When a Wulff-shaped particle of θ (C2/m) Al2O3 (μ$_{H2O}$ − E$_{H2O}$(gas) = -1.5 eV at 0 K, bulk plus surface energy terms only) is calculated with PBEsol on r2SCAN+rVV10 geometries (remark: the same calculation in r2SCAN+rVV10 missed its lab check), the equivalent sphere diameter below which it is more stable than the α (corundum, R-3c) phase (at that phase's density) is 3.4 nm.